First-principles data

Q: What does DFT-r2SCAN give for YCuGa2Al (I-4m2)?
A: The avg. Bader charge (Y) is 1.65 e, the avg. Bader charge (Cu) is -0.49 e, the avg. Bader charge (Ga) is -1.31 e and the avg. Bader charge (Al) is 1.46 e.

Q: What does r²SCAN+rVV10 give for bismuth trisulfide (R-3c)?
A: The avg. Bader charge (Bi) is 1.42 e and the avg. Bader charge (S) is -0.95 e.

Task: estimate the DFT-r2SCAN result for PdAsO4 (C2/c).
Answer: avg. Bader charge (Pd) 1.31 e, avg. Bader charge (As) 2.79 e and avg. Bader charge (O) -1.02 e

Task: estimate the r²SCAN+rVV10 result for K2LiRhBr6 (P-3m1).
Answer: avg. Bader charge (K) 0.88 e, avg. Bader charge (Li) 0.90 e, avg. Bader charge (Rh) 0.71 e and avg. Bader charge (Br) -0.56 e